Computed values

Ba2SrS3 (P-3m1)
functional: MN15-L
directional harmonic mean hole mass ⟨1/m_h*⟩⁻¹: 0.655 mₑ